Simulation summary

Crystal	Space group	Functional	Result	measured
Ga2S3	P-3m1	evGW0	theoretical energy gap 1.2 eV	Ga2S3 (Cc): band gap = 2.8 eV
Li₄Mo₃O₈	C2, monoclinic	r2SCAN+U	minimum optical vibrational frequency 85 cm^-1	-